Calculated properties

At the r2SCAN+rVV10 level, the reaction H* + H* → H2(g) (recombinative desorption) at two bonded surface atoms (In-H and As-H) on otherwise bare InAs(110) (1.57 nm² surface cell) shows a net Bader charge of the reacting As atom at the saddle point of -0.62 e and a net Bader charge of the reacting In atom at the saddle point of 0.84 e.